* zinc-blende TaC(110), 6.7 Å slab: PW91 (remark: doubtful: it includes the strain energy of another functional's geometry) surface energy 2.19 J/m2 [experiment: TaC (phase not stated): mean surface energy 1.29 J/m² (1373 K)]
* A-type Ce2O3(0001), 5.9 Å slab: r2SCAN density of states within about 0.2 eV of the Fermi level 2.154 states/eV per atom, spin polarisation near the Fermi level 99.94 %, largest spin moment on one atom 0.860 μB
* O6 Sn1 Sr2 Ti1 (space group I4/m, No. 87): MACE-MPA-0 (machine-learned potential) volume 12.9 Å³/atom
* Ag1 Zr2(001) (space group I4/mmm, No. 139), 6.1 Å slab: PBE surface energy 2.28 J/m2